DFT results

## Ba3ZrSn2O9 (P4/mmm)
SevenNet-l3i5 (machine-learned potential) results
energy of formation: -2.5 eV per atom

## AuTlAsCl (P3m1)
DFT (LDA) results
remark: doubtful: it relaxed to a cell whose proportions differ from the given one's by over 8%
energy of formation: -0.1 eV per atom

## GaAlBi2 (P3m1), -4.5% uniaxial strain along [0001], other dimensions held
PW91 results
density of states within about 0.2 eV of the Fermi level: 0.049 states/eV per atom

## IrPtO4 (P-3m1), (0001)-plane biaxial strain: -0.8%
WC results
density of states within about 0.2 eV of the Fermi level: 0.438 states/eV per atom

## SnHf3O8 (C2/m), in the SnGe3O8 lattice
DFT-PBE results
remark: doubtful: the cells may differ in a second way, such as a distortion that only some of them made, so their differences needn't come from the stated change
hole mass (harmonic mean over directions): 1.605 m_e

## SrCaTi2O6 (I-42m), (001)-plane biaxial strain: -4.5%
PET-OMat-S (machine-learned potential) results
energy relative to the unstrained cell: 47.53 meV/atom
mean in-plane stress, positive in tension: -15.08 GPa

## β-indium monoselenide
PBE+D4+SOC results
bulk modulus: 28 GPa
lab value: InSe (γ, R3m): bulk modulus 24 GPa (single crystal, single-crystal XRD)

## Y2TaNbO8 (C2), (010)-plane biaxial strain: -2.4%
DFT-PBEsol results
hole mass (harmonic mean over directions): 1.820 m_e
mean in-plane stress, positive in tension: -9.300 GPa

## HfZr3O8 (P1), -4.5% biaxial strain in the (001) plane
DFT-PBE results
longest distance from Zr to its first shell of neighbours: 2.363 Å
strain normal to the (001) plane: 4.397 %

## Mn2Co4GaSn (R-3m)
DFT-PBEsol results
density of states within about 0.2 eV of the Fermi level: 0.445 states/eV per atom
spin polarisation near the Fermi level: 76.02 %
largest spin moment on one atom: 2.783 μB

## Ti4TaC2N3 (R3m)
TPSS results
computed band gap: 0.0 eV

## In2YAlN4 (I-42m)
mBJ results
computed band gap: 2.2 eV

## WPI, sheet, on the lattice of WPBr
DFT-PBEsol results
remark: doubtful
ionization potential: 5.8 eV

## BTaO4 (I41/amd)
MACE-MPA-0 (machine-learned potential) results
elastic constant C44: 158.6 GPa
Poisson's ratio (Hill average): 0.254
longitudinal speed of sound in a polycrystal: 7.727 km/s
transverse speed of sound in a polycrystal: 4.436 km/s
elastic Debye temperature: 704.3 K

## BaSrZr2O6 (P4/mmm)
DFT (LDA) results
volume: 14 Å³ per atom

## Al3B5N8 (Pmm2), at 1.5 GPa
DFT (LDA) results
volume: 9 Å³ per atom